At the rVV10 level, C7H4Cl2Se (P21/m, #11) shows a formation energy of 0.03 eV per atom.

According to r2SCAN meta-GGA, Mg2Ir2Ga3 (C2/m, #12) has a shortest distance from Mg to its first shell of neighbours of 2.735 Å and a longest distance from Mg to its first shell of neighbours of 3.332 Å.

At the PET-OMat-S (machine-learned potential) level, Ca3Fe2PbO9 (P-3m1, #164) shows a volume of 12.8 Å³ per atom.

At the HSE06 hybrid DFT level, TiAuB (P-3m1, #164) (remark: doubtful: it includes the strain energy of another functional's geometry) shows a formation energy of -0.69 eV per atom.